Relaxed structures from a DFT study of these cases:
- the sublimation Co2(C8H17N2)4(s) → Co2(C8H17N2)4(g) (C8H17N2 has SMILES CC[N-]C(C)=NC(C)(C)C); molecular crystal
- the sublimation 1/2 Co2(C8H17N2)4(s) → CoC16H34N4(g) (C8H17N2 has SMILES CC[N-]C(C)=NC(C)(C)C); molecular crystal
- solid Co2(C8H17N2)4 (C8H17N2 has SMILES CC[N-]C(C)=NC(C)(C)C); molecular crystal
- gaseous Co2(C8H17N2)4 (C8H17N2 has SMILES CC[N-]C(C)=NC(C)(C)C)
- gaseous CoC16H34N4, the monomer of Co2(C8H17N2)4 (C8H17N2 has SMILES CC[N-]C(C)=NC(C)(C)C)

They can include metastable forms, forms that only their symmetry keeps from distorting, and reference structures, such as a clean host or a free molecule. Many lattices were held, and may come from another functional.

The crystal (Co2(C8H17N2)4, net moment 24 μB), relaxed in rev-vdW-DF2 with the lattice free:
{"group": "P2_1/c", "cell": {"a": 9.738, "b": 16.693, "c": 22.308, "beta": 90.85}, "sites": [["C", "4e", 0.0232, 0.1478, 0.9922], ["C", "4e", 0.0263, 0.1786, 0.3642], ["C", "4e", 0.0422, 0.2423, 0.3145], ["C", "4e", 0.0501, 0.1317, 0.6437], ["C", "4e", 0.0827, 0.7014, 0.6834], ["C", "4e", 0.129, 0.1638, 0.5902], ["C", "4e", 0.1316, 0.6594, 0.5024], ["C", "4e", 0.1467, 0.1685, 0.2288], ["C", "4e", 0.1517, 0.5134, 0.2751], ["C", "4e", 0.1675, 0.5571, 0.9923], ["C", "4e", 0.1712, 0.2058, 0.8259], ["C", "4e", 0.1824, 0.5529, 0.8056], ["C", "4e", 0.1905, 0.0222, 0.1274], ["C", "4e", 0.1932, 0.6086, 0.4042], ["C", "4e", 0.1939, 0.635, 0.8334], ["C", "4e", 0.1976, 0.5246, 0.4298], ["C", "4e", 0.2185, 0.1124, 0.1326], ["C", "4e", 0.2492, 0.0163, 0.4717], ["C", "4e", 0.2619, 0.5705, 0.3007], ["C", "4e", 0.2801, 0.1441, 0.2594], ["C", "4e", 0.3105, 0.6234, 0.2488], ["C", "4e", 0.3396, 0.6586, 0.0216], ["C", "4e", 0.3559, 0.2322, 0.4668], ["C", "4e", 0.368, 0.6183, 0.0812], ["C", "4e", 0.3892, 0.5245, 0.3243], ["C", "4e", 0.4489, 0.6528, 0.8262], ["C", "4e", 0.4532, 0.6542, 0.7572], ["C", "4e", 0.4576, 0.2202, 0.6502], ["C", "4e", 0.4623, 0.7017, 0.5961], ["C", "4e", 0.4846, 0.1487, 0.005], ["C", "4e", 0.4952, 0.0732, 0.6483], ["C", "4e", 0.4971, 0.2262, 0.968], ["Co", "4e", 0.065, 0.7089, 0.3277], ["Co", "4e", 0.2572, 0.7215, 0.9257], ["H", "4e", 0.0149, 0.2069, 0.4086], ["H", "4e", 0.033, 0.0667, 0.6377], ["H", "4e", 0.0517, 0.1391, 0.945], ["H", "4e", 0.0591, 0.0952, 0.0178], ["H", "4e", 0.0656, 0.6417, 0.145], ["H", "4e", 0.0657, 0.1594, 0.549], ["H", "4e", 0.0675, 0.5489, 0.255], ["H", "4e", 0.0712, 0.5601, 0.9657], ["H", "4e", 0.0729, 0.6541, 0.7174], ["H", "4e", 0.0779, 0.2007, 0.0097], ["H", "4e", 0.0851, 0.0112, 0.1106], ["H", "4e", 0.0903, 0.6728, 0.639], ["H", "4e", 0.0954, 0.5494, 0.7736], ["H", "4e", 0.108, 0.0257, 0.8097], ["H", "4e", 0.1138, 0.1389, 0.6851], ["H", "4e", 0.1155, 0.1381, 0.3671], ["H", "4e", 0.1185, 0.5173, 0.4639], ["H", "4e", 0.1355, 0.5485, 0.0395], ["H", "4e", 0.1558, 0.2271, 0.5973], ["H", "4e", 0.1572, 0.1672, 0.8655], ["H", "4e", 0.1625, 0.7135, 0.5277], ["H", "4e", 0.1635, 0.508, 0.8409], ["H", "4e", 0.179, 0.7339, 0.6926], ["H", "4e", 0.1793, 0.021, 0.8953], ["H", "4e", 0.1866, 0.0712, 0.4741], ["H", "4e", 0.1874, 0.6091, 0.524], ["H", "4e", 0.1883, 0.1667, 0.7869], ["H", "4e", 0.1957, 0.0251, 0.74], ["H", "4e", 0.2009, 0.5076, 0.6713], ["H", "4e", 0.2119, 0.1392, 0.0874], ["H", "4e", 0.2242, 0.6595, 0.2315], ["H", "4e", 0.2244, 0.1295, 0.584], ["H", "4e", 0.2634, 0.5063, 0.5964], ["H", "4e", 0.2644, 0.2414, 0.8341], ["H", "4e", 0.2669, 0.1329, 0.3074], ["H", "4e", 0.2761, 0.5352, 0.7827], ["H", "4e", 0.2766, 0.2278, 0.9477], ["H", "4e", 0.2824, 0.008, 0.4251], ["H", "4e", 0.2976, 0.512, 0.4518], ["H", "4e", 0.3052, 0.6463, 0.1161], ["H", "4e", 0.3215, 0.0894, 0.2389], ["H", "4e", 0.326, 0.1217, 0.1477], ["H", "4e", 0.3262, 0.216, 0.5126], ["H", "4e", 0.3411, 0.5544, 0.0797], ["H", "4e", 0.3427, 0.0256, 0.4995], ["H", "4e", 0.3504, 0.5859, 0.2123], ["H", "4e", 0.3527, 0.2142, 0.6676], ["H", "4e", 0.3565, 0.177, 0.4398], ["H", "4e", 0.3568, 0.6778, 0.5964], ["H", "4e", 0.3583, 0.1913, 0.2546], ["H", "4e", 0.3644, 0.0282, 0.8515], ["H", "4e", 0.3863, 0.0658, 0.6603], ["H", "4e", 0.3916, 0.6066, 0.7358], ["H", "4e", 0.3925, 0.6641, 0.2643], ["H", "4e", 0.4006, 0.1109, 0.987], ["H", "4e", 0.4142, 0.7119, 0.7403], ["H", "4e", 0.4191, 0.6143, 0.4964], ["H", "4e", 0.4401, 0.147, 0.7578], ["H", "4e", 0.4484, 0.5204, 0.8349], ["H", "4e", 0.4492, 0.5031, 0.286], ["H", "4e", 0.4527, 0.2186, 0.6009], ["H", "4e", 0.4554, 0.5646, 0.3514], ["H", "4e", 0.4634, 0.1626, 0.0522], ["H", "4e", 0.4681, 0.1544, 0.887], ["H", "4e", 0.4685, 0.7482, 0.1281], ["H", "4e", 0.4761, 0.6233, 0.0952], ["H", "4e", 0.498, 0.5738, 0.901], ["H", "4e", 0.4997, 0.2212, 0.1637], ["N", "4e", 0.0414, 0.2061, 0.2545], ["N", "4e", 0.0801, 0.6745, 0.8503], ["N", "4e", 0.1227, 0.1541, 0.1705], ["N", "4e", 0.173, 0.6711, 0.4403], ["N", "4e", 0.2027, 0.6254, 0.3455], ["N", "4e", 0.2395, 0.6321, 0.984], ["N", "4e", 0.3108, 0.6719, 0.8485], ["N", "4e", 0.4003, 0.7239, 0.0009]]}

A free molecule (32 C, 2 Co, 68 H and 8 N atoms, net moment 6 μB), relaxed in rev-vdW-DF2:
110
pbc="F F F"
H -3.96 -4.112 1.805
H -5.017 -3.069 0.835
H -4.804 -2.747 2.567
H 4.983 1.042 -3.213
H 4.41 -0.579 -3.665
H 5.375 -0.356 -2.196
H -1.646 1.737 -3.621
H -2.276 0.085 -3.717
H -3.138 1.296 -2.757
H 3.003 -1.525 2.834
H 1.479 -1.633 3.724
H 2.432 -0.125 3.758
H -3.738 -1.164 -2.192
H -5.053 -1.852 -1.218
H -4.522 -2.686 -2.707
H 5.47 -0.901 -0.103
H 5.254 -2.596 0.41
H 4.244 -1.298 1.11
H -0.71 -3.532 0.064
H 0.547 -4.739 0.475
H 0.917 -3.396 -0.646
H 0.016 -2.443 -4.566
H -0.046 -2.757 -2.807
H -1.458 -2.06 -3.636
H -3.953 0.504 3.44
H -4.075 -0.343 5.005
H -4.855 -1.022 3.558
H -3.493 -3.23 4.123
H -2.596 -2.437 5.431
H -1.715 -3.157 4.055
H -0.538 -0.951 3.994
H -1.609 -0.224 5.224
H -1.408 0.557 3.63
H 3.73 4.336 -3.221
H 4.732 2.966 -2.686
H 3.628 3.755 -1.537
H 1.116 3.573 -1.794
H 1.244 4.124 -3.49
H 0.428 2.579 -3.096
H 3.69 1.625 -4.71
H 1.93 1.353 -4.723
H 2.594 2.963 -5.105
H -1.266 3.429 -0.892
H -2.882 3.998 -0.393
H -2.681 3.157 -1.938
H -4.189 0.488 0.356
H -4.386 1.233 -1.247
H -4.708 2.194 0.215
H -2.423 1.219 1.931
H -2.908 2.929 1.74
H -1.208 2.437 1.458
H 3.91 0.978 2.701
H 3.989 1.449 0.982
H 4.073 2.693 2.262
H 0.377 2.405 3.168
H 1.687 1.603 4.062
H 1.873 3.292 3.556
H 2.161 2.748 -0.095
H 2.262 3.975 1.217
H 0.697 3.209 0.808
H -3.585 -3.86 -0.701
H -2.303 -3.166 -1.693
H 2.981 -2.663 -0.585
H 4.165 -2.252 -1.824
H 0.224 -3.118 2.344
H 1.866 -3.039 1.663
H -0.089 0.027 -4.138
H 1.301 -0.708 -3.336
C -3.106 -2.19 1.317
C 3.314 0.303 -2.022
C -1.314 0.533 -1.842
C 1.372 -0.494 1.892
N -2.596 -2.155 0.088
N 2.876 -0.687 -1.192
N 0.626 -1.389 1.179
N -0.189 -0.148 -2.017
N -2.433 -1.386 2.158
N 2.505 1.334 -2.064
N -1.658 0.777 -0.56
N 1.432 0.704 1.33
C -4.289 -3.07 1.658
C 4.592 0.102 -2.816
C -2.145 0.942 -3.042
C 2.106 -0.954 3.128
C -4.176 -2.107 -1.835
C 4.723 -1.656 0.187
C 0.36 -3.675 0.263
C -0.357 -2.061 -3.601
C -3.964 -0.487 3.918
C -2.622 -2.6 4.341
C -1.483 -0.411 4.146
C 3.743 3.436 -2.584
C 1.265 3.241 -2.831
C 2.72 2.075 -4.463
C -2.339 3.181 -0.896
C -4.053 1.419 -0.216
C -2.259 2.132 1.342
C 3.602 1.74 1.971
C 1.47 2.313 3.252
C 1.781 3.038 0.894
C -3.141 -2.898 -1.027
C 3.671 -1.867 -0.91
C 0.804 -2.821 1.445
C 0.201 -0.663 -3.323
C -2.656 -1.244 3.602
C 2.597 2.481 -2.978
C -2.577 1.862 -0.136
C 2.073 1.91 1.893
Co -1.201 -0.738 0.63
Co 1.174 -0.043 -0.54

A free molecule (32 C, 2 Co, 68 H and 8 N atoms, net moment 6 μB), relaxed in rev-vdW-DF2:
110
pbc="F F F"
H -4.256 -0.141 -4.153
H -2.818 -0.314 -5.178
H -3.493 1.298 -4.864
H 1.8 -3.144 4.942
H 0.405 -4.058 4.33
H 0.15 -2.595 5.3
H 3.498 -1.404 -1.739
H 2.381 -2.634 -2.344
H 2.655 -1.152 -3.285
H -2.731 2.252 2.36
H -1.63 3.441 1.653
H -1.241 2.694 3.221
H 0.358 -1.956 -3.966
H -0.722 -1.377 -5.249
H -0.648 -3.122 -4.872
H -1.088 -0.596 5.332
H -2.847 -0.689 5.032
H -1.812 0.371 4.032
H -4.626 -0.992 0.288
H -3.049 -1.758 0.638
H -3.303 -0.928 -0.914
H -0.596 -4.702 -0.049
H -0.598 -3.325 1.093
H -1.51 -3.214 -0.429
H -1.249 3.715 -3.696
H -2.803 4.584 -3.83
H -2.545 3.069 -4.727
H -4.78 2.267 -3.554
H -4.866 3.689 -2.499
H -4.769 2.057 -1.786
H -2.95 3.112 -0.404
H -2.944 4.621 -1.357
H -1.439 3.68 -1.153
H 4.968 -2.224 3.731
H 3.475 -2.056 4.684
H 3.962 -0.758 3.572
H 3.837 -1.066 1.043
H 4.913 -2.474 1.267
H 3.372 -2.653 0.384
H 2.822 -4.402 3.644
H 2.538 -4.489 1.888
H 4.201 -4.414 2.53
H 3.771 0.612 -2.911
H 3.566 1.279 -1.27
H 3.682 2.363 -2.677
H 0.245 1.335 -4.051
H 1.672 0.324 -4.394
H 1.788 2.095 -4.551
H 1.651 3.589 -2.559
H 1.533 2.905 -0.909
H 0.142 2.79 -2.02
H 0.361 1.892 4.3
H 1.477 0.543 3.972
H 2.12 2.166 4.371
H 1.015 3.717 1.06
H 0.402 3.938 2.72
H 2.143 3.988 2.41
H 2.849 0.472 1.883
H 3.536 2.066 2.321
H 2.796 1.815 0.71
H -2.72 -2.145 -3.868
H -1.616 -2.707 -2.612
H -2.444 -1.72 2.799
H -1.736 -2.714 4.072
H -3.598 1.253 0.317
H -3.341 0.405 1.859
H 0.617 -3.376 -1.735
H 1.547 -3.488 -0.223
C -2.407 0.421 -3.191
C 0.763 -2.214 3.266
C 1.421 -0.882 -1.511
C -0.939 1.408 1.489
N -1.724 -0.645 -2.744
N -0.377 -1.646 2.841
N -1.603 0.571 0.658
N 0.681 -1.577 -0.615
N -2.213 1.495 -2.426
N 1.783 -1.964 2.445
N 1.044 0.384 -1.673
N 0.361 1.149 1.608
C -3.289 0.322 -4.416
C 0.792 -3.045 4.53
C 2.544 -1.552 -2.271
C -1.672 2.503 2.231
C -0.625 -2.11 -4.433
C -1.861 -0.6 4.547
C -3.536 -0.894 0.161
C -0.588 -3.603 0.028
C -2.339 3.585 -3.778
C -4.411 2.692 -2.612
C -2.528 3.603 -1.292
C 3.931 -1.85 3.705
C 3.861 -2.149 1.231
C 3.173 -4.042 2.669
C 3.28 1.399 -2.326
C 1.341 1.279 -3.959
C 1.239 2.762 -1.959
C 1.322 1.625 3.837
C 1.204 3.49 2.121
C 2.723 1.558 1.777
C -1.74 -1.937 -3.394
C -1.634 -1.742 3.549
C -3.055 0.409 0.791
C 0.641 -3.042 -0.68
C -2.871 2.8 -2.56
C 3.145 -2.502 2.547
C 1.745 1.408 -2.477
C 1.353 1.97 2.335
Co -0.883 0.341 -1.214
Co 0.467 -0.795 1.233

A free molecule (16 C, 1 Co, 34 H and 4 N atoms, net moment 3 μB), relaxed in rev-vdW-DF2:
55
pbc="F F F"
H 4.305 0.921 0.707
H 3.57 1.556 2.19
H 3.87 -0.19 2.026
H -4.414 0.915 -0.876
H -4.25 -0.807 -0.498
H -3.988 -0.24 -2.167
H 1.835 4.839 1.26
H 0.385 3.793 1.276
H 1.769 3.405 2.324
H -1.585 2.154 2.644
H -1.505 0.439 3.106
H -2.885 1.441 3.644
H 2.82 -2.497 -0.367
H 3.007 -3.558 1.058
H 3.841 -1.99 1.001
H 0.871 -1.372 3.33
H 2.647 -1.283 3.258
H 1.846 -2.869 3.297
H -0.477 -2.255 1.396
H 0.537 -3.732 1.357
H 0.329 -2.735 -0.116
H -1.31 -2.515 -2.36
H -1.61 -2.203 -4.093
H -2.879 -1.863 -2.895
H -2.975 0.645 -3.724
H -1.716 0.273 -4.922
H -1.464 1.586 -3.737
H 0.736 0.536 -3.11
H 0.447 -0.798 -4.271
H 0.802 -1.152 -2.551
H 3.177 2.961 0.26
H 1.793 3.376 -0.761
H -3.573 -0.024 1.744
H -3.653 1.689 1.282
N 1.572 1.579 0.247
C 2.19 0.565 0.865
C -2.387 0.224 -0.758
N -2.017 0.626 0.465
N 1.415 -0.525 0.824
N -1.303 0.052 -1.522
Co -0.087 0.502 0.003
C 3.557 0.708 1.488
C -3.834 0.008 -1.113
C 1.484 3.797 1.335
C -2.19 1.249 2.812
C 2.912 -2.51 0.731
C 1.77 -1.843 2.903
C 0.439 -2.703 0.979
C -1.795 -1.829 -3.073
C -1.889 0.58 -3.878
C 0.285 -0.461 -3.235
C 2.071 2.935 0.212
C -2.947 0.872 1.544
C 1.666 -1.861 1.365
C -1.216 -0.41 -2.907

A free molecule (16 C, 1 Co, 34 H and 4 N atoms, net moment 3 μB), relaxed in rev-vdW-DF2:
55
pbc="F F F"
H 0.54 4.111 1.476
H 0.951 3.307 2.998
H 2.188 3.48 1.726
H -2.301 -3.909 -0.507
H -0.692 -4.179 -1.195
H -1.948 -3.372 -2.171
H -3.724 2.116 2.717
H -3.274 1.412 1.137
H -2.838 0.565 2.637
H -0.398 -2.009 3.337
H 1.215 -2.33 2.664
H 0.34 -3.626 3.531
H 2.757 -1.075 0.06
H 4.007 -0.264 -0.935
H 2.288 -0.24 -1.439
H 2.929 3.257 -0.205
H 2.329 2.275 -1.564
H 4.057 2.227 -1.115
H 3.623 2.015 2.026
H 4.749 1.006 1.089
H 3.476 0.241 2.081
H 0.376 -1.068 -3.43
H -0.971 -0.85 -4.583
H -0.862 -2.335 -3.611
H -3.283 -1.863 -2.653
H -3.365 -0.389 -3.644
H -3.588 -0.291 -1.874
H -1.816 1.495 -1.796
H -1.57 1.352 -3.565
H -0.188 1.177 -2.438
H -1.318 2.472 3.27
H -1.751 3.314 1.768
H 0.216 -3.999 1.065
H -1.396 -3.683 1.74
N -0.605 1.556 1.501
C 0.657 1.973 1.344
C -1.067 -2.156 -0.587
N -0.559 -2.075 0.648
N 1.346 1.068 0.642
N -1.069 -0.944 -1.152
Co -0.259 -0.116 0.478
C 1.129 3.286 1.91
C -1.533 -3.466 -1.164
C -2.944 1.559 2.177
C 0.224 -2.773 2.846
C 2.969 -0.2 -0.574
C 3.032 2.289 -0.716
C 3.704 1.097 1.426
C -0.699 -1.248 -3.592
C -3.026 -0.794 -2.676
C -1.259 0.963 -2.583
C -1.616 2.305 2.212
C -0.412 -3.21 1.532
C 2.745 1.098 0.219
C -1.516 -0.549 -2.488
